Calculated properties

formula; symmetry; case; functional; electron affinity [eV]
Li2ZnGeO4; Pmn21; (110) surface, t_film = 8.2 Å; DFT (LDA); 3.25